Calculated properties

K2Zn(SO4)2·6H2O Tutton salt / r²SCAN+U+rVV10 / density 2.35 g/cm3 / energy relative to competing phases -6 meV atom⁻¹; vs experiment: density 2.2458 g/cm³ (293 K)
SrCa3O4 (Pm-3m) / HSE / computed direct band gap 5.02 eV
gadolinium zirconate (Fd-3m, cubic) / HSE / computed direct band gap 4.71 eV
barium orthoborate (R-3c, rhombohedral) / r²SCAN / atomic volume 16 Å^3/atom
Ca2SF2 (P-3m1) / AFQMC on cohesion (against r²SCAN) / AFQMC correction to the cohesive energy -0.13 eV per atom
HfNi4As2 (P42/mnm, tetragonal), (2 1 0) face, nonmagnetic calculation / r²SCAN / electron work function 4.3 eV
Ba3In2O6 (I4/mmm) / DD-r²SCANH with spin-orbit coupling / Eg^dir − Eg (DD-r2SCANH) 0.72 eV
Fe3Zn4 (P63/m, hexagonal) / r²SCAN / bulk modulus B0 126 GPa